Compound & Case & Theory & Result \\
\hline
cubic boron phosphide & copper at the boron position & DD-RSH-CAM & distance from the Cu atom to its nearest neighbour, P (charge +1) 2.14 Å; displacement of the Cu atom from the lattice site (charge +1) 0.10 Å; distance from the Cu atom to its nearest neighbour, P (charge 0) 2.12 Å; displacement of the Cu atom from the lattice site (charge 0) 0.07 Å; distance from the Cu atom to its nearest neighbour, P (charge -1) 2.12 Å; displacement of the Cu atom from the lattice site (charge -1) 0.06 Å \\
cubic gallium phosphide & copper at the gallium position & HSE06 & distance from the Cu atom to its nearest neighbour, P (charge 0) 2.28 Å; displacement of the Cu atom from the lattice site (charge 0) 0.04 Å; distance from the Cu atom to its nearest neighbour, P (charge -1) 2.28 Å; displacement of the Cu atom from the lattice site (charge -1) 0.02 Å; distance from the Cu atom to its nearest neighbour, P (charge -2) 2.26 Å; displacement of the Cu atom from the lattice site (charge -2) 0.01 Å \\